crystal & symmetry & method & theoretical band gap [eV] \\
\hline
C7H6O2S5 & P21 & HSE06 & 2.84 \\
Sr2ZnScO5 & Cmc21 & HSE06 & 0.00 \\
Gd$_2$Y$_2$CBr$_5$ & C2/m & r2SCAN+rVV10 & 0.00 \\
Li$_2$Pd(SO$_4$)$_2$ & P-1 & r2SCAN & 1.95 \\
O3-type KCrO$_2$ & - & HSE06 & 4.56 \\
Rb$_2$MnTeO$_6$ & P-31c & HSE06 & 3.87 \\
Na3Cd2PdO6 & C2/m & HSE06 & 0.00 \\
Ba$_2$HfO$_4$ & I4/mmm & GW (G0W0@r2SCAN) & 5.33 \\
Cs$_3$TlCl$_6$ & P2$_1$/c & HSE06 & 3.91 \\
Cs$_3$CeNp$_3$S$_8$ & R-3m & HSE06 & 0.00 \\
Na5V3F14 & Cccm & r2SCAN+U & 1.80 \\
Cs2Mo3O9(SeO3) & P63 & HSE06 & 3.80 \\
Na2CeSb2S6 & C2/m & HSE06 & 1.48 \\
InSn2SbSe5 & Cmc21 & HSE06 & 1.19 \\
SrAg & Pnma & r2SCAN & 0.00 \\
Cu$_4$CrTe$_4$ & I-42m & HSE06 & 0.00 \\
C15H7FO2 & P-1 & HSE06 & 2.77 \\
Gd$_7$LuO$_{12}$ & I2$_1$2$_1$2$_1$ & HSE06 & 5.20 \\
MnSnF$_6$ & Fm-3m & HSE06 & 3.94 \\
NaAlGe & P4/nmm & HSE06 & 0.00 \\
SiS$_2$ & P2$_1$/c & HSE06 & 4.12 \\
SrCu$_2$GaSi & Imm2 & r2SCAN & 0.00 \\
ZnCr$_5$S$_8$ & I-4m2 & HSE06 & 1.07 \\
C$_{14}$H$_{13}$N$_3$O$_4$S$_2$ & P-1 & HSE06 & 2.82 \\
LaInBr4 & R-3m & HSE06 & 3.60 \\
La4PdPTe2 & P2/m & r2SCAN+rVV10 & 0.00 \\
Ni$_3$Rh$_2$Se$_8$ & C2/m & r2SCAN & 0.00 \\
C$_{16}$H$_{14}$F$_2$N$_2$O$_2$ & P-1 & HSE06 & 4.52 \\
FeRh$_2$Pd & P4/mmm & r2SCAN & 0.00 \\
EuAg$_2$SiS$_4$ & I222 & r2SCAN & 0.69 \\
C$_{14}$H$_{18}$F$_2$N$_6$O$_6$ & P-1 & HSE06 & 4.58 \\
NaAgMn$_2$Cl$_6$ & R3 & r2SCAN+U & 3.86 \\